DFT results

transition-state theory on r2SCAN+rVV10 run on clean copper (111) surface, HfCl4 adsorbed on a full inhibitor layer of acetic acid (bound by AcOH → C2H3O2* + ½ H2; 6.7 per nm²), 1.48 nm² surface unit cell, gas-phase pressure of 10 Pa (remark: not checked against measurements; the inhibitors move aside, over an unknown barrier; with estimated vibrations) finished: log10 of the equilibrium fractional coverage by the intact molecule, ignoring reactions (250 °C) = -2.8
transition-state theory on CCSD(T)//PBE0-D3(BJ) run on gas-phase reaction Pt(MeCp)Me3 + HF → Pt(MeCp)Me2F + CH4 (remark: not checked against measurements; the barrier from the reactants' complex may be much higher) finished: log10 of the rate per molecule in s⁻¹ under 100 Pa of the co-reactant (200 °C) = -15.0, log10 of the rate per molecule in s⁻¹ under 100 Pa of the co-reactant (300 °C) = -11.9, log10 of the rate per molecule in s⁻¹ under 100 Pa of the co-reactant (400 °C) = -9.7
DFT-r2SCAN run on La–Ge co-doped polar o-phase HfO₂ (Pca2_1) with La on 12.5% and Ge on 6.25% of cation sites, compensated by vacancies on 3.12% of O sites, relaxed lattice parameters and positions (zero stress), one Hf₂₆La₄Ge₂O₆₂ SQS, no configurational averaging (remark: not checked against measurements; the polar phase is strongly distorted) finished: lattice constant a = 5.345 Å, lattice constant b = 5.121 Å, lattice constant c = 5.116 Å
B2GP-PLYP-D3(BJ)//ωB97X-D3(BJ) run on gaseous Ir(OH), name: hydroxoiridium (remark: not checked against measurements; spin-contaminated; not a one-electron transition, so may not be a spectrum's first strong band) finished: vertical electron affinity = 1.20 eV